When the reactant complex of the gas-phase reaction MoH2Cp2 + Si(OH)(OSiH3)3 → MoH(OSi(OSiH3)3)Cp2 + H2 (singlet; second reactant: a molecular model of a lone silanol; surface modeled: silica) is calculated with PW6B95-D3(BJ)//ωB97X-D3(BJ) (remark: not checked against measurements), the enthalpy at 298 K relative to the separated reactants is -51.1 kJ/mol.
We ran r2SCAN with HSE06 band edges on Si at the Zr position in ZrHfO₄ (space group No. 65) (with the pure elements as reservoirs) (remark: not checked against measurements) and found that its formation energy with Fermi level in mid gap is 4.24 eV and its most stable charge with Fermi level in mid gap is 0.00 e.
We ran r2SCAN + Kubo-Greenwood on PBEsol geometries on random substitution of nitrogen by oxygen in TaN (space group No. 225) (2.9 per 100 lattice sites, or 6% of the N sites, atoms at rest, averaged over directions) (remark: not checked against measurements; unreliable and perhaps mostly an artifact, as the method gives even the perfect crystal a sizable resistivity; the perfect host distorts too; part may come from the host's own distortion) and found that its residual resistivity is 38.4 μΩ cm and its residual resistivity per defect concentration is 13 μΩ cm per % of sites.
When a Ga atom (bonded to 5 O; to 6 O without the defect; 2.08 Å from the defect) at an O vacancy (charge +2; the missing O was bonded to 4 Ga; nearest metals Ga at 1.9 Å, Ga at 2.1 Å, Ga at 2.4 Å, Ga at 2.6 Å and Ga at 3.1 Å) in amorphous Ga2O3 is calculated with r2SCAN meta-GGA (remark: not checked against measurements; a learned potential made the glass; without the cell's charged background, about 0.2 eV higher per unit of positive charge; with the core hole its sign may differ), the initial-state Ga 1s binding-energy shift (relative to its element's mean in the defect-free film) is 0.00 eV and the initial-state Ga 1s binding-energy shift (relative to the same atom without the defect) is 0.14 eV.
We ran RPBE-D3//r2SCAN+rVV10 on SF4 adsorbed on bare Si(100), with buckled dimers (p(2×2)) (coverage 0.85 per nm², reacted: split into SF (on Si) and 3 × F (on Si), 3 S-F bonds opened) (remark: the same calculation in r2SCAN+rVV10 missed its lab check; other products may be lower) and found that its reactive adsorption energy from the gas (negative if exothermic) is -7.97 eV.
We ran r2SCAN meta-GGA on the N-for-O substitution in amorphous Ga-Zn oxide with 1 Ga to every 2 Zn (at an O site originally bonded to Zn at 1.96 Å, Zn at 1.97 Å, Zn at 1.99 Å, Zn at 2.00 Å, Fermi level at the conduction band minimum, against ½N2 and ½O2) (remark: a learned potential made the glass; not checked against measurements, and a related check on crystals missed; a single hole may be bound too weakly; one site in one model) and found that its formation energy (charge 0) is 4.61 eV.
When the N-for-O substitution in amorphous In-Ga oxide with 1 In to every 2 Ga (at an O site originally bonded to Ga at 1.88 Å, Ga at 1.91 Å, Ga at 1.95 Å) is calculated with HSE06 (relaxed in HSE06) (remark: a learned potential made the glass; not checked against measurements, and a related check on crystals missed; one site in one model), the reaction energy of filling the O vacancy (negative if favourable) (from ½N2, charge 0 when empty and -1 when filled, Fermi level at the conduction band minimum) is -0.92 eV and the reaction energy of filling the O vacancy (negative if favourable) (from ½N2, charge +2 when empty and -1 when filled, Fermi level at the conduction band minimum) is -1.14 eV.
We ran r2SCAN with HSE06 band edges on Cr at the Ga position in wurtzite GaN (remark: less sure for a partly filled d or f shell; the host's gap may be too narrow; this method missed its lab check) and found that its transition level above valence band (+1/0) is 2.37 eV and its transition level below conduction band (+1/0) is 0.84 eV.